Computed values

At the r²SCAN level, Si in Fd-3m (in uniaxial strain normal to (111), lateral lattice held) shows a length of the most stretched Si–Si bond at 0% tensile strain of 2.356 Å, a length of the most stretched Si–Si bond at 1.2% tensile strain of 2.375 Å, a length of the most stretched Si–Si bond at 3% tensile strain of 2.406 Å, a length of the most stretched Si–Si bond at 6% tensile strain of 2.463 Å, a length of the most stretched Si–Si bond at 9% tensile strain of 2.527 Å and a length of the most stretched Si–Si bond at 12% tensile strain of 2.600 Å.

According to r²SCAN, WSi2 in I4/mmm (C11b structure, in compression along [110], other stresses relaxed) (remark: past the first instability in r2SCAN) has a Si–Si distance for the most elongated neighbor pair under 16% compressive strain of 2.833 Å, a Si–Si distance for the most elongated neighbor pair under 17.4% compressive strain of 2.901 Å, a Si–Si distance for the most elongated neighbor pair under 18% compressive strain of 2.929 Å, a Si–Si distance for the most elongated neighbor pair under 19% compressive strain of 2.985 Å and a Si–Si distance for the most elongated neighbor pair under 20% compressive strain of 3.062 Å.